{"compound": "B2 RuAl", "space_group": "Pm-3m", "system": "Cr on Al's site", "method": "r²SCAN", "remark": "not checked against measurements", "triply degenerate eigenvalue of the elastic dipole tensor (> 0 for dilatation of the crystal) [eV]": -1.9}
{"compound": "the reaction AlBr3* → AlBr2* + Br* on Mo(111)", "method": "harmonic transition-state theory on RPBE//rev-vdW-DF2", "log10 of the forward rate coefficient in s⁻¹ at 200 °C": 11.0, "log10 of the forward rate coefficient in s⁻¹ at 300 °C": 11.3, "log10 of the forward rate coefficient in s⁻¹ at 400 °C": 11.5, "log10 of the reverse rate constant in s⁻¹ at 300 °C, per site at unit coverages": 7.6, "log10 of the reactive sticking coefficient at 300 °C": 0.0}
{"compound": "gaseous triaz", "system": "name: the neutral radical of the 1,3-diisopropyltriazenido ligand", "method": "r2SCAN-D4//ωB97X-D3(BJ)", "adiabatic ionization energy [eV]": 6.45}
{"compound": "bare Ru(0001)", "system": "bis(diethylamino)silane adsorbed on a full inhibitor layer of (dimethylamino)trimethylsilane (bound by SiMe3(NMe2) → SiC5H14N* + ½ H2; 1.9 per nm²), 1.57 nm² cell", "method": "optB88-vdW//r2SCAN+rVV10", "remark": "not checked against measurements; it binds more strongly between the inhibitors", "molecular ΔE_ads (negative for binding) [eV]": -0.70}
{"compound": "C adatom on CsCl-type ScAl(110), one per surface cell", "system": "128 Å² surface cell", "method": "r2SCAN + Boltzmann transport", "remark": "this method missed its lab check on pure metals; the bare face reconstructs in this cell; includes a change of the whole surface's reconstruction", "surface diffuseness 1 − p (0 = fully specular)": 0.301, "one surface's contribution to (ρ − ρ0)d in a thick film, averaged over all current directions [μΩ cm nm]": 11.35, "thickness-normalised excess resistivity Δρ·d for one surface of a thick film, current in the [001] direction [μΩ cm nm]": 11.35, "thickness-normalised excess resistivity Δρ·d for one surface of a thick film, current in the [1-10] direction [μΩ cm nm]": 11.36, "diffuse scattering cross-section per defect, σ_diff [Å²]": 33.3, "surface-defect resistivity increase times thickness, referred to the clean surface, per 1 nm⁻² of defects [μΩ cm nm]": 12.56}
{"compound": "amorphous InGaZnO4 of low density (4.75 g/cm³)", "system": "O atom (neighbours Zn at 1.86 Å (which has 4 O), In at 2.11 Å (5 O), In at 2.17 Å (3 O); 2.92 Å from the defect) at an O vacancy holding one H (charge -1; as H on metal; the missing O was bonded to 2 In, 1 Ga and 1 Zn; nearest metals Zn at 2.1 Å, Ga at 2.2 Å, In at 2.6 Å, Ga at 3.2 Å and In at 3.2 Å)", "method": "HSE06 ΔSCF on r2SCAN geometries", "remark": "not checked against measurements; a learned potential made the glass; it may ionize in a larger cell; metals trap two of the electrons, and in HSE06 such forms are almost never as stable as charge +1; includes a lasting rearrangement of the glass; without the cell's charged background, about 0.2 eV higher per unit of positive charge", "O 1s BE shift vs. mean O BE of the defect-free film [eV]": -1.50}
{"compound": "V_O in a-In-Ga-O (In:Ga = 2:1)", "system": "180-atom sample no. 2, Fermi level at the conduction band minimum, against ½O2", "method": "HSE06 (relaxed in HSE06)", "remark": "a learned potential made the glass; not checked against measurements; the highest saddle's energy is only estimated", "ΔEf(min) + ΔEm(long-range) for charge state +2 [eV]": 3.01}
{"compound": "Ti(NMe2)4 adsorbed on hydroxylated bixbyite Y2O3(111), with 3.1 bridging OH per nm²", "system": "coverage 0.52 per nm², intact", "method": "HSE06-D3//r2SCAN+rVV10", "remark": "not checked against measurements", "binding energy to the surface (negative if bound) [eV]": -2.01}
{"compound": "carborundum (SiC)", "space_group": "P63mc", "system": "(0001) Shockley partial with b = 1/3⟨1-100⟩ and 30° character, 4H polytype, Burgers vector 1/3⟨1-100⟩, line along ⟨11-20⟩, glide plane (0001), core structure: glide set, with its core atoms paired along the line, dipole array with cores 17 Å apart", "method": "r²SCAN", "remark": "not checked against measurements", "Ec at r0 = b, C/Si core average [eV/Å]": 0.406, "average line energy of the C- and Si-terminated dislocation cores, sum of core, elastic strain and fault terms [eV/Å]": 1.017, "elastic energy prefactor Kb²/(4π) of the dislocation line [eV/Å]": 0.316, "volume change per unit dislocation length, C/Si core average [Å³/Å]": 1.2}
{"compound": "amorphous Al2O3 with 7.2 OH/nm²", "system": "reaction [C2H3O2]* + WF6 → F* + [C2H3O2]WF5* at a full inhibitor layer of acetic acid (bound by AcOH + OH* → C2H3O2* + H2O; 5.4 per nm²), 1.11 nm² cell", "method": "rev-vdW-DF2//r2SCAN+rVV10", "remark": "not checked against measurements; one patch of a glass that a learned potential made; other bonds change too; the reference layer relaxed to a lower form; the slab has a lower form", "energy change of reaction from isolated reactants to adsorbed products [eV]": 0.43}
{"compound": "splitting of surface-bound CH3CH2CH3 into surface-bound CH3CH2CH2 and one hydrogen adatom on the silicon/titanium-terminated (131) face of C54 TiSi2 (a-axis shortest, c-axis longest)", "method": "RPBE//rev-vdW-DF2", "remark": "the barrier may be too low, as DFT didn't follow the whole path", "ETS − EIS, with the adsorbed reactant as initial state [eV]": 1.11, "transition-state energy referenced to the vapour-phase reactant [eV]": 1.07}
{"compound": "bare monoclinic HfO2(-111)", "system": "C atom (bonded to 3 H and C; one of 2 alike) of intact adsorbed ZnEt2, coverage 0.76 per nm²", "method": "r2SCAN ΔSCF on r2SCAN+rVV10 geometries", "remark": "not checked against measurements", "core-level C 1s binding-energy shift (relative to C bonded to 3 H and C in gaseous ZnEt2) [eV]": -0.58, "initial-state part of the C 1s shift (relative to C bonded to 3 H and C in gaseous ZnEt2) [eV]": 0.79, "final-state (screening) part of the C 1s shift (relative to C bonded to 3 H and C in gaseous ZnEt2) [eV]": -1.37}
{"compound": "GaN (space group P63mc) with 2.08% Se occupancy of the N sites (9.2×10²⁰ Se atoms per cm³)", "system": "periodic array of neutral dopants, at the undoped r2SCAN lattice, no spin-orbit coupling", "method": "TASK on r2SCAN geometries", "remark": "the same calculation in HSE06 missed its lab check", "band-filling shift of the absorption edge for as many electrons in the rigid bands of the dopant-free host [eV]": 1.313, "m*_opt (undoped host, rigid bands, same electron concentration) [m_0]": 0.406, "unscreened Drude plasma frequency of the pure host with equivalent rigid-band electron doping [eV]": 1.76}
{"compound": "Ga dangling bond back-bonded to three N atoms near the Al2O3/Al0.25Ga0.75N(0001) interface", "system": "0.9 Å into the Al0.25Ga0.75N from interface 1, the Ga face, (0001), of Al0.25Ga0.75N against Al2O3, total charge 0, reaction: Ga-H + H2O → Ga-OH + H2", "method": "HISS", "remark": "one path at one site in one model; not checked against measurements", "activation energy of the forward reaction [eV]": 0.84}
{"compound": "the reaction Mo(HBr)NBr* → MoNBr* + HBr* on Mo/N-terminated β-Mo2N(001)", "method": "harmonic transition-state theory on RPBE//rev-vdW-DF2", "log10 of the forward rate coefficient in s⁻¹ at 200 °C": 8.5, "log10 of the forward rate coefficient in s⁻¹ at 300 °C": 9.2, "log10 of the forward rate coefficient in s⁻¹ at 400 °C": 9.7, "log10 of the reverse rate constant in s⁻¹ at 300 °C, per site at unit coverages": 6.8}
{"compound": "CH3CC(a) → CH2CC(a) + H(a) on the Cu(111) facet", "method": "harmonic transition-state theory on optB88-vdW//rev-vdW-DF2", "remark": "the same calculation in rev-vdW-DF2 missed its lab check on barriers", "log10 of the forward rate coefficient in s⁻¹ at 200 °C": -2.1, "log10 of the forward rate coefficient in s⁻¹ at 300 °C": 0.3, "log10 of the forward rate coefficient in s⁻¹ at 400 °C": 2.1, "log10 of the reverse rate constant in s⁻¹ at 300 °C, per site at unit coverages": 7.3}
{"compound": "CF2 adsorbed on hydroxylated α-quartz SiO2(0001) with 9.7 geminal OH groups per nm²", "system": "coverage 0.70 per nm², intact", "method": "RPA+rSE@PBEsol//r2SCAN+rVV10", "remark": "not checked against measurements; at best metastable, as a reacted form is lower in r2SCAN+rVV10", "binding energy to the surface (negative if bound) [eV]": -0.23}
{"compound": "the reaction 1/2 [CoCl2]2(g) + H2(g) → Co(s) + 2 HCl(g)", "method": "r2SCAN+rVV10//rev-vdW-DF2", "remark": "this method missed its lab check, putting depositions too far uphill", "ΔE_elec of reaction [eV]": -0.20, "Gibbs reaction energy at 200 °C, all gases at 1 bar each [eV]": -0.38, "Gibbs reaction energy at 300 °C, all gases at 1 bar each [eV]": -0.43, "Gibbs reaction energy at 400 °C, all gases at 1 bar each [eV]": -0.46}
{"compound": "pristine Si(001)(2×1)", "system": "reaction SiH3Cl(g) → SiH2Cl* + H* (dissociative adsorption) at facing atoms of two dimer rows (bare Si and bare Si), 2.36 nm² cell", "method": "transition-state theory on rev-vdW-DF2//r2SCAN+rVV10", "remark": "r2SCAN+rVV10 missed its lab check on barriers", "log10 of the reaction rate per free site (s⁻¹) from the gas phase at 1 Torr and 400 °C": 4.0, "log10 of the reaction rate per free site (s⁻¹) from the gas phase at 1 Torr and 600 °C": 3.5, "log10 of the reaction rate per free site (s⁻¹) from the gas phase at 1 Torr and 800 °C": 3.2, "log10 of the reaction rate per free site (s⁻¹) from the gas phase at 1 Torr and 1000 °C": 3.1, "log_10 k(400 °C) for barrier crossing by the adsorbed reactant (k in s⁻¹)": 11.8, "log_10 k(600 °C) for barrier crossing by the adsorbed reactant (k in s⁻¹)": 11.9}
{"compound": "gaseous Mo2Cl10 in the saturated vapor over solid Mo2Cl10", "system": "molecular crystal, space group P-1, 1 formula unit per primitive cell", "method": "r2SCAN+rVV10//rev-vdW-DF2", "remark": "the same calculation in rev-vdW-DF2 missed its lab check on differences between like compounds; melting and decomposition are ignored; the crystal has an imaginary mode; the crystal's vibrations may need more k-points; the crystal's electronic state is unsure", "yi at T_sat(1 Torr)": 5.8e-05}
{"compound": "non-crystalline In-Ga oxide of metal composition In:Ga = 1:2", "system": "Ga atom (neighbours O at 1.81, 1.85 and 1.89 Å; nearest metal Ga at 2.86 Å; 1.91 Å from the defect) with the most spin in its sphere at an O vacancy (charge +1; the missing O was bonded to 2 In and 1 Ga; nearest metals Ga at 1.9 Å, In at 2.1 Å, In at 2.7 Å, Ga at 3.5 Å and Ga at 3.5 Å)", "method": "r²SCAN", "remark": "a learned potential made the glass; this form is never the stable one in HSE06", "site-projected s spin magnetisation (PAW sphere) [electrons]": 0.067, "np↑ − np↓ within the atomic PAW sphere [electrons]": 0.094, "spin-up minus spin-down d occupation in the atom's PAW sphere [electrons]": 0.004}
{"compound": "isolated neutral W–Hg diatomic system", "system": "lowest electronic state found, head-on collision, by centre-of-mass energy", "method": "scalar-relativistic LDA", "remark": "not checked against measurements", "r_min(E = 300 eV) [Å]": 1.016, "r_min(E = 1000 eV) [Å]": 0.777, "r_min(E = 3000 eV) [Å]": 0.588}
{"compound": "aqueous oxidation of the Si-H bond of Si(OSiH3)2(SiH3)-H (a cluster model of silicon's native oxide) by HO2⁻", "system": "3 further explicit waters, etchant at 1 mol/L, multistep oxidation", "method": "ωB97M-V/SMD//B3LYP-D4", "remark": "this method missed its lab check", "ΔE‡_elec(gas) contribution to ΔG‡ (25 °C) [kJ mol⁻¹]": 72.5, "implicit solvation contribution to the free energy barrier at 25 °C [kJ mol⁻¹]": -7.0, "ΔZPE term of the free-energy barrier ΔG‡ at 25 °C [kJ mol⁻¹]": -9.1, "thermal enthalpy contribution to ΔG‡ at 25 °C [kJ mol⁻¹]": 0.3, "−TΔS contribution to ΔG‡ at 25 °C [kJ mol⁻¹]": 0.4}
{"compound": "otherwise H-terminated Si0.75Ge0.25(001)-(2×1), coherently strained to Si (−1.0% strain)", "system": "reaction Cl* + H* → HCl(g) (recombinative desorption) at the two atoms of one dimer (Si-Cl and Si-H), 2.36 nm² cell", "method": "r2SCAN+rVV10", "remark": "one random arrangement of the alloy", "zero-point energy correction to the reaction energy to the separated products [eV]": -0.08}